Simulation summary

When H2O adsorbed on bare C54-TiSi2(001) (coverage 0.64 per nm², intact) is calculated with r²SCAN+rVV10 (remark: the thin slab distorts; the surface is metastable, as it has a lower form), the shortest bond from adsorbate O to surface Ti is 2.20 Å and the largest change in O-H bond length on adsorption is 0.009 Å. When butanal adsorbed on TiN(111), with a full layer of O in the places of the next N (adsorbed as the whole molecule, 1.08 per square nanometre) is calculated with vdW-DF2 (remark: an idealized termination; a bond of the surface opens), the shortest bond from adsorbate O to surface Ti is 1.98 Å. When MeOH adsorbed on bare Ti(0001) (coverage 0.84 per nm², intact) is calculated with r²SCAN+rVV10 (remark: the slab's magnetism is unchecked; the slab's magnetism is probably much exaggerated; at best metastable, as a reacted form is lower in r2SCAN+rVV10), the shortest bond from adsorbate O to surface Ti is 2.31 Å, the largest change in C-O bond length on adsorption is 0.042 Å, the largest change in O-H bond length on adsorption is 0.017 Å and the largest change in C-H bond length on adsorption is -0.006 Å. We ran r²SCAN+rVV10 on H2O2 adsorbed on bare rutile TiO2(110) (coverage 0.87 per nm², intact) and found that its shortest bond from adsorbate O to surface Ti is 2.20 Å, its shortest hydrogen bond (O-H···O, from the adsorbate's H to the acceptor) is 1.71 Å, its largest change in O-H bond length on adsorption is 0.041 Å and its largest change in O-O bond length on adsorption is 0.002 Å.